{"formula": "amorphous In-Ga-Zn-O (In:Ga:Zn = 5:1:3)", "case": "O atom (bonded to 4 In; 2.56 Å from the defect) at an O vacancy holding one H (charge -1; as H on metal; the missing O was bonded to 3 In and 1 Zn; nearest metals In at 1.6 Å, In at 2.0 Å, Zn at 2.1 Å, In at 2.7 Å and In at 3.4 Å)", "xc": "r2SCAN", "remark": "such values missed their lab check; a learned potential made the glass; it may ionize in a larger cell; metals trap two of the electrons, and in HSE06 such forms are almost never as stable as charge +1", "quadrupole coupling C_Q of ¹⁷O [MHz]": -0.64, "field-gradient asymmetry η": 0.73}
{"formula": "Ga-Zn-O in the amorphous phase (Ga:Zn at. ratio 1:2)", "case": "O atom (bonded to 2 Ga and 2 Zn at 1.89 to 2.06 Å), quenched structure 3, no defects", "xc": "r2SCAN", "remark": "such values missed their lab check; a learned potential made the glass", "quadrupole coupling C_Q of ¹⁷O [MHz]": -1.49, "field-gradient asymmetry η": 0.48}
{"formula": "amorphous In2O3", "case": "O atom (bonded to 4 In; 3.84 Å from the defect) at interstitial H (charge -1; as H on metal; nearest metals In at 1.9 Å, In at 2.0 Å, In at 2.8 Å, In at 3.3 Å and In at 3.6 Å)", "xc": "LAK on r²SCAN geometries", "remark": "such values missed their lab check; a learned potential made the glass; usually not the lowest form at this charge", "quadrupole coupling C_Q of ¹⁷O [MHz]": 1.58}
{"formula": "amorphous In-Ga-Zn-O (In:Ga:Zn = 5:1:6)", "case": "O atom (bonded to 2 In and 2 Zn; 3.43 Å from the defect) at an O vacancy holding two H (charge +2; as one H on metal and a hydroxyl; the missing O was bonded to 1 In and 2 Zn; nearest metals Zn at 1.9 Å, Zn at 2.0 Å, In at 2.2 Å, Zn at 2.7 Å and Zn at 3.1 Å)", "xc": "HSE06 on r²SCAN geometries", "remark": "such values missed their lab check; a learned potential made the glass", "quadrupole coupling C_Q of ¹⁷O [MHz]": -3.08}
{"formula": "amorphous In-Ga-Zn oxide (In:Ga:Zn = 3:1:1)", "case": "O atom (bonded to 3 In at 2.03 to 2.10 Å), defect-free, quenched sample 8", "xc": "r2SCAN", "remark": "such values missed their lab check; a learned potential made the glass", "quadrupole coupling C_Q of ¹⁷O [MHz]": 4.23, "field-gradient asymmetry η": 0.28}
{"formula": "amorphous In-Ga-Zn-O (In:Ga:Zn = 1:4:1)", "case": "O atom (bonded to 1 In and 2 Ga; 3.72 Å from the defect) at an O vacancy holding one H (charge +1; as H on metal; the missing O was bonded to 1 In and 3 Ga; nearest metals Ga at 1.9 Å, Ga at 2.1 Å, Ga at 2.5 Å, In at 2.5 Å and Ga at 3.2 Å)", "xc": "r2SCAN", "remark": "such values missed their lab check; a learned potential made the glass; the sign means little, as η is near 1", "quadrupole coupling C_Q of ¹⁷O [MHz]": -6.00, "field-gradient asymmetry η": 0.91}
{"formula": "Ga₂O₃ with an amorphous structure", "case": "O atom (bonded to 3 Ga; 3.85 Å from the defect) at an O vacancy holding two H (charge +2; as one H on metal and a hydroxyl; the missing O was bonded to 3 Ga; nearest metals Ga at 1.9 Å, Ga at 2.3 Å, Ga at 2.5 Å, Ga at 2.7 Å and Ga at 2.9 Å)", "xc": "LAK on r²SCAN geometries", "remark": "such values missed their lab check; a learned potential made the glass", "quadrupole coupling C_Q of ¹⁷O [MHz]": 3.36}
{"formula": "In-Ga-O in the amorphous phase (In:Ga at. ratio 1:5)", "case": "O atom (bonded to 3 Ga; 2.88 Å from the defect) at an O vacancy with two H 4.0 and 5.8 Å away (charge +2; as one H on metal and a hydroxyl; the missing O was bonded to 3 Ga; the metals nearest to the vacant site are Ga at 2.1 Å, Ga at 2.2 Å, Ga at 2.6 Å, Ga at 2.8 Å and Ga at 3.0 Å)", "xc": "r2SCAN", "remark": "such values missed their lab check; a learned potential made the glass; includes a lasting rearrangement of the glass", "quadrupole coupling C_Q of ¹⁷O [MHz]": 6.72, "field-gradient asymmetry η": 0.15}